DFT results

compound	case	functional	remark	result
clean NiSi(010) slab (Miller indices referred to the Pnma cell with b shortest)	N atom (bonded to 2 C and Ta, and to Si of the surface) of intact adsorbed Ta(NMe2)5, surface coverage 0.44 nm⁻²	r2SCAN+rVV10	the thin slab distorts; the surface is metastable, as it has a lower form; at best metastable, as a reacted form is lower	nitrogen–carbon bond length 1.49 Å; nitrogen–tantalum bond length 2.20 Å; length of the N-Si bond to the substrate 1.98 Å; height z (z = 0 at the top heavy atom of the adsorbate-free surface) 2.1 Å
surface-hydroxylated m-ZrO2(001) (7.5 OH_br/nm²)	N atom (in C6H16HfN2; bonded to 2 C and Hf) of the adsorbed product of the step O-H* + O-Hf(NEtMe)3* → (O)2Hf(NEtMe)2* + HNEtMe (earlier: Hf(NEtMe)4 binds at O-H and loses NEtMe as HNEtMe), surface coverage 0.93 nm⁻²	r2SCAN+rVV10	the product may have lower forms	nitrogen–carbon bond length 1.45 Å; nitrogen–hafnium bond length 2.04 Å; height z (z = 0 at the top heavy atom of the adsorbate-free surface) 2.7 Å
clean (111) surface of platinum	N atom (in C2H6N; bonded to 2 C, and to 2 Pt of the surface) of the adsorbed product of the step SiMe3* → SiMe2* + Me* (earlier: SiMe3(NMe2) dissociates at its bond to NMe2), surface coverage 0.94 nm⁻²	r2SCAN+rVV10	the program warned about the relaxation's electronic state; the product may have lower forms	nitrogen–carbon bond length 1.47 Å; distance from N to the nearest surface Pt atom 2.09 Å; maximum N–Pt bond distance to the substrate 2.13 Å; height z (z = 0 at the top heavy atom of the adsorbate-free surface) 1.7 Å
hexagonal La2O3(0001) hydroxylated to 10.0 OH groups/nm²	N atom (in C4H12N2Zr; bonded to 2 C and Zr; one of 2 alike) of the adsorbed product of the step O-H* + O-Zr(NMe2)3* → (O)2Zr(NMe2)2* + HNMe2 (earlier: Zr(NMe2)4 binds at O-H and loses NMe2 as HNMe2), surface coverage 0.83 nm⁻²	r2SCAN+rVV10	one of several forms of this termination; the surface is metastable, as it has a lower form; the product may have lower forms	nitrogen–carbon bond length 1.44 Å; nitrogen–zirconium bond length 2.12 Å; height z (z = 0 at the top heavy atom of the adsorbate-free surface) 2.8 Å